Computed values

Compound	Space group	Theory	Result
LiMgSeI	R3m	PBEsol	Debye temperature (elastic) 183.7 K
Sc2SbSe	P-6m2	optPBE-vdW	formation energy -1.29 eV/atom
Mg2HgZn3S6	P3m1, No. 156	r2SCAN	direction-averaged hole mass m_h (harmonic mean) 0.568 m₀
Y2PtTe	R3m, No. 160	rev-vdW-DF2	formation energy -1.31 eV/atom